Computed values

Calculations on Pb₂TiSnO₆ [P4mm] (-0.5% uniaxial strain along [001]) with DFT-PBEsol yield a mean transverse strain of 0.150 %.
When unstrained CdSe (zincblende, F-43m) is measured, the zone-centre TO phonon is 169 cm⁻¹ (300 K). With PBE+D4, we obtain for zinc-blende cadmium selenide (+0.75% biaxial strain in the (111) plane) (remark: without LO-TO splitting) a highest zone-center phonon frequency of 167 cm-1.
With DFT-PBEsol, we obtain for iron monosilicide (FeSi) [Pm-3m] a volume of 10.3 Å³/atom.
With DFT (LDA), we obtain for PbSi2 [I4/mmm] (on the lattice of SnSi2) a density of states within about 0.2 eV of the Fermi level of 0.436 states/eV per atom.